First-principles data

Na₂NiO₃ (space group C2/m, #12), temperature: 300 | Boltzmann equation in PET-MAD, on a structure that the potential relaxed and DFT didn't | direction-averaged lattice thermal conductivity at 300 K from the phonon BTE with a machine-learning interatomic potential 9.41 W/m·K | largest principal value of the lattice thermal conductivity tensor at 300 K (machine learning interatomic potential, phonon BTE) 12.21 W/m·K | lowest directional lattice thermal conductivity at 300 K from the Boltzmann transport equation with a machine-learning interatomic potential 6.89 W/m·K | ratio of maximum to minimum directional lattice thermal conductivity at 300 K from the Boltzmann transport equation with a machine learning interatomic potential 1.77 | directionally averaged lattice thermal conductivity κL of the isotopically pure crystal at 300 K from the phonon BTE with an ML potential 9.47 W/m·K | MLIP-BTE average phonon linewidth normalized by frequency at 300 K 1.3 %
CdSb₈As (space group P3m1, #156), spin-paired calculation | r2SCAN+rVV10 | formation energy from the elements 0.04 eV atom⁻¹
TiP-type zirconium monophosphide | r2SCAN meta-GGA | planar-surface αs 45 % | −ε′/ε″ (633 nm) 0.14 | reflectance at 633 nm 54 % | polarization-dependent reflectance difference (633 nm) 17 points | intermediate-to-maximum principal plasma frequency ratio 1
Ni2Si3 (space group P-3m1) | r2SCAN meta-GGA | formation energy from the elements -0.20 eV atom⁻¹